α-cristobalite SiO2(101) with a single-silanol density of 4.9 nm⁻², band of the bend of OH bonded to Si (the lower in wavenumber of 2 such; one mode per cell) at the reacting site before the step Mo(CO)6 → Mo(CO)5* + CO, 1.6 nm² cell / r2SCAN+rVV10 (remark: not checked against measurements) / IIR per cell (E ⊥ surface): 9.9 km/mol
Si(110), with one H on each top Si atom, band of the rock of CH3 bonded to Si (mixed with the antisymmetric Si-C stretch of CH3 bonded to Si; the 2nd highest in wavenumber of 3 such; 2 modes per cell) at the reacting site after the step Si-H* + SiMe3(NMe2) → Si-SiMe3* + HNMe2, 1.3 nm² cell / r2SCAN+rVV10 (remark: not checked against measurements; this method's intensities are noisy on Si and Ge, and weak ones by twofold or more; the product may have lower forms) / IIR per cell (E ⊥ surface): 0.0 km/mol
β-Si3N4(0001) (NH2: 6.0 nm⁻², NH: 6.0 nm⁻²), band of the scissor of NH2 bonded to Si (one mode per cell) at the reacting site after the step N-MoCl4* + NH3 → N-MoCl3(NH2)* + HCl (earlier: MoCl5 binds at N-H and loses Cl as HCl; one surface proton had also moved), 1.5 nm² cell / r2SCAN+rVV10 (remark: not checked against measurements; the product may have lower forms) / IIR per cell (E ⊥ surface): 23 km/mol